Ta2VN3 (P-6) / PET-OMat-S (machine-learned potential) (remark: without LO-TO splitting) / maximum zone-center phonon frequency (no LO-TO splitting) 657 cm^-1
SrAuIn2Ge (I4mm) / PET-OMAD-S (machine-learned potential) / lowest optical-branch frequency at the BZ center (negative for an imaginary mode) 48.23 cm^-1
ScTaCo4Ga2 (P-6m2) / HSE06 / magnetic moment per atom 0.64 Bohr magnetons per atom
Zn3SeTe2 (I-4m2) / PBEsol / ΔH_f -0.47 eV/atom
ZrSnSi2O8 (I-4) / PBEsol / volume per atom 9.8 Å³/atom
MgCo2BiO6 (R3), under biaxial strain of -1% in the (0001) plane / PBEsol / electronic density of states near the Fermi level (within about 0.2 eV) 0.399 states/eV per atom / strain energy 2.252 meV/atom / mean in-plane normal stress in the tension-positive convention -3.475 GPa
Rb3Na6SbAs2O12 (I222) / r2SCAN / volume per atom 16.1 Å³/atom
Mg12Ag2AlGa (Cmmm), under biaxial strain of -1% in the (001) plane / PBEsol / a-axis lattice constant 6.357 Å / lattice constant b 15.76 Å / length of lattice vector c 6.481 Å / D_calc 3.091 g cm⁻³ / average nearest-neighbour interatomic distance 2.929 Å / d_min(Al–first shell) 2.886 Å
Nb2Pd3Ag (P4mm), with the lattice vectors of Hf2Pd3Ag / LDA / electronic density of states near the Fermi level (within about 0.2 eV) 0.773 states/eV per atom
HfMoWN3 (Imm2), at p = 7.5 GPa / PET-OMat-S (machine-learned potential) / volume per atom 11.0 Å³/atom
RhNiAgIr3 (Amm2) / LDA / electronic density of states near the Fermi level (within about 0.2 eV) 1.419 states/eV per atom
YTlSe2 (R-3m) / PBEsol / Voigt–Reuss–Hill shear modulus 26.10 GPa / Young's modulus (Voigt–Reuss–Hill average) 65.59 GPa / elastic stiffness constant C11 78.85 GPa / elastic stiffness constant C12 22.52 GPa / elastic stiffness constant C13 30.92 GPa
Hf2ZrS5Se (P3m1) / N12-SX / strong optical absorption onset E_onset at 10 μm⁻¹ 2.597 eV / reflectivity R(λ = 589 nm) 28.33 % / 589 nm refractive index 3.276 / extinction coefficient at 589 nm 0.003 / 193 nm refractive index 2.671 / extinction coefficient at 193 nm 1.719
CoCu2 (I4/mmm) / WC (remark: doubtful: it includes the strain energy of another functional's geometry) / ΔH_f 0.13 eV/atom
LuHfZr2N4 (P2/m) / PBEsol / lowest optical-branch frequency at the BZ center (negative for an imaginary mode) 124.7 cm^-1
C10H6Cl2N2S2 (P-1), at p = 1 GPa / HSE06+D3(BJ) / computed smallest valence-to-conduction band gap at the same k-point 3.202 eV / harmonic mean of the directional hole effective masses 4.230 m₀
ScMnPt2 (P4/mmm) / WC / electronic density of states near the Fermi level (within about 0.2 eV) 0.419 states/eV per atom / average band velocity magnitude at E_F 4.177 10⁵ m/s / electron spin polarization in an energy window around E_F -85.35 % / max. atomic spin moment m_s 3.466 Bohr magnetons / orbital magnetic moment of the most magnetic element 0.048 Bohr magnetons
AgInS (Ima2), with the lattice vectors of AgAuS / vdW-DF-cx (remark: doubtful) / electronic density of states near the Fermi level (within about 0.4 eV) 0.321 states/eV per atom
Ga4Al2AsSb5 (C2) / rSCAN / computed E_g 0.81 eV
Sr2SnBr8 (C2/m) / PBEsol / strong optical absorption onset E_onset at 10 μm⁻¹ 2.665 eV / reflectivity R(λ = 589 nm) 15.02 % / 589 nm refractive index 2.189 / extinction coefficient at 589 nm 0.366 / 193 nm refractive index 2.167 / extinction coefficient at 193 nm 1.268
V2MoS4Se2 (P-6m2) / HSE06 (remark: doubtful: it includes the strain energy of another functional's geometry) / ΔH_f -0.92 eV/atom
SnBiSe3 (R-3), under biaxial strain of +0.8% in the (0001) plane / PET-OMat-S+D3(BJ) (machine-learned potential) / volume per atom 28.8 Å³/atom
HfWO5 (Pm) / SevenNet-0 (machine-learned potential) / volume per atom 14.3 Å³/atom
Cu2ZnSiSe2Te2 (C2) / PBEsol / lowest optical-branch frequency at the BZ center (negative for an imaginary mode) 55.74 cm^-1
Au3NiIn2 (P3m1) / PBEsol / volume per atom 17.9 Å³/atom
SrLaNaSTe2 (Cmcm) / PET-OMAD-S (machine-learned potential) (remark: without LO-TO splitting) / maximum zone-center phonon frequency (no LO-TO splitting) 269 cm^-1
LuBiO2 (R-3m), +1.5% uniaxial strain along [0001] / rMS-RPBEl / electronic density of states near the Fermi level (within about 0.2 eV) 0.126 states/eV per atom
cubic perovskite LaAlO3, under biaxial strain of -2% in the (001) plane / r2SCAN / D_calc 6.721 g cm⁻³ / average nearest-neighbour interatomic distance 2.021 Å / d_min(O–first shell) 1.854 Å / longest O bond length in the first coordination shell 1.921 Å / out-of-plane strain ε_⊥ for the (001) orientation 1.558 %; vs lab value: unstrained LaAlO3 (rhombohedral perovskite, R-3c): density = 6.51 g/cm³
NbW2AlC2 (P63/mmc) / SevenNet-l3i5 (machine-learned potential) / elastic stiffness constant C44 92.25 GPa / Poisson's ratio from the Hill-averaged bulk and shear moduli 0.356 / polycrystalline P-wave velocity 5.526 km/s / polycrystalline transverse sound velocity 2.611 km/s / Debye temperature Θ_D from the average sound velocity 373.5 K
SnGeSeTe (R3m) / HSE06 / computed smallest valence-to-conduction band gap at the same k-point 0.653 eV
CoIrNiAl (Pmmm) / PBEsol+DMFT / largest persistent d-electron local moment in the paramagnet 0.710 Bohr magnetons / maximum equal-time d-shell moment 1.567 Bohr magnetons / quasiparticle mass enhancement factor m*/m_b 1.750
SrLuF5 (Immm) / HSE06 / volume per atom 19.5 Å³/atom